Calculated properties

HBr/Si(100) at a coverage of 5.1 HBr per nm² (starting from the clean p(2×2) buckled-dimer surface), recoil ejection of H from the surface, PKA: H with 1 H–Si bond to the surface, depth from topmost atom: 1.07 Å, E_PKA = 3.932 eV, direction: outward normal, cell: 1.18 nm², temperature: 0 K, one trajectory by r2SCAN molecular dynamics → restoring force on H at 84.98 fs 0.00 eV/Å, restoring force on H at 96.96 fs 0.02 eV/Å